{"formula": "SnC", "sg": "I-4m2, No. 119", "case": "neutral hydrogen in an interstitial position, -1.5% biaxial strain in the (001) plane, 32-atom supercell", "xc": "PBEsol", "remark": "doubtful", "total spin moment ms of the cell [μB]": 0.108, "maximum local spin moment [μB]": 0.014}
{"formula": "graphite (C)", "sg": "P63/mmc, No. 194", "case": "neutral vacancy (site 2 of 2), +3% biaxial strain in the (0001) plane, 48-atom supercell", "xc": "rVV10", "remark": "doubtful: the moment doesn't fit the electron count, so bands are partly filled on this k-mesh", "total spin moment ms of the cell [μB]": 2.135, "maximum local spin moment [μB]": 0.218}
{"formula": "rhombohedral BiFeO3", "sg": "R3c", "case": "neutral Fe vacancy, 30-atom cell", "xc": "PBEsol", "total spin moment ms of the cell [μB]": 0.005, "maximum local spin moment [μB]": 3.672}
{"formula": "Cu2InAlO4", "sg": "R-3m, No. 166", "case": "mercury substituting for indium, substituted fraction x = 1/4", "xc": "PBEsol", "total spin moment ms of the cell [μB]": 0.999, "maximum local spin moment [μB]": 0.085}
{"formula": "Al4BAs5", "sg": "Cm, No. 8", "case": "neutral arsenic-site vacancy (site 3 of 5), 30-site supercell", "xc": "PBE", "remark": "doubtful", "total spin moment ms of the cell [μB]": 0.248, "maximum local spin moment [μB]": 0.019}
{"formula": "ferroelectric LiTaO3", "case": "tungsten substituting for tantalum, substituted fraction x = 1/8", "xc": "r2SCAN", "remark": "doubtful", "total spin moment ms of the cell [μB]": 0.333, "maximum local spin moment [μB]": 0.248}
{"formula": "SbBN2", "sg": "P-3m1", "case": "S substituting for N (next to 3 B), 1 in 16", "xc": "PW91", "total spin moment ms of the cell [μB]": 0.959, "maximum local spin moment [μB]": 0.206}
{"formula": "YSc3InN5", "sg": "Cm, No. 8", "case": "neutral scandium-site vacancy (site 3 of 3), 30-site supercell", "xc": "LDA", "remark": "doubtful", "total spin moment ms of the cell [μB]": 0.199, "maximum local spin moment [μB]": 0.024}
{"formula": "ZnSiCl6", "sg": "R-3", "case": "neutral Zn vacancy, 32-atom cell", "xc": "PBE+D3(BJ)", "total spin moment ms of the cell [μB]": 1.992, "maximum local spin moment [μB]": 0.118}
{"formula": "cubic K3Sb", "sg": "Fm-3m", "case": "neutral K vacancy (next to 4 K and 4 Sb), 32-atom cell", "xc": "PBEsol", "total spin moment ms of the cell [μB]": 1, "maximum local spin moment [μB]": 0.059}
{"formula": "RuTe2", "sg": "Pa-3, No. 205", "case": "neutral ruthenium-site vacancy, 24-site supercell", "xc": "LDA", "total spin moment ms of the cell [μB]": 0.001, "maximum local spin moment [μB]": 0.000}
{"formula": "Cu2AlGaO4", "sg": "P-3m1, No. 164", "case": "mercury substituting for copper, substituted fraction x = 1/8", "xc": "PBE+D3", "remark": "doubtful", "total spin moment ms of the cell [μB]": 0.000, "maximum local spin moment [μB]": 0.000}
{"formula": "B4 MgS", "case": "arsenic substituting for sulfur, x_As = 6.25%", "xc": "r2SCAN", "total spin moment ms of the cell [μB]": 0.999, "maximum local spin moment [μB]": 0.334}
{"formula": "GeSi2", "sg": "Cm, No. 8", "case": "neutral silicon-site vacancy (site 8 of 8), 36-site supercell", "xc": "r2SCAN", "remark": "doubtful", "total spin moment ms of the cell [μB]": 0.500, "maximum local spin moment [μB]": 0.077}
{"formula": "Mo2SeTe3", "sg": "P-3m1, No. 164", "case": "bismuth substituting for tellurium (site 1 of 3), x_Bi = 5.56%", "xc": "rev-vdW-DF2", "remark": "doubtful", "total spin moment ms of the cell [μB]": 0.057, "maximum local spin moment [μB]": 0.006}
{"formula": "ilmenite NiTiO3", "sg": "R-3, No. 148", "case": "aluminum substituting for nickel, substituted fraction x = 1/8", "xc": "r2SCAN", "total spin moment ms of the cell [μB]": 13, "maximum local spin moment [μB]": 1.586}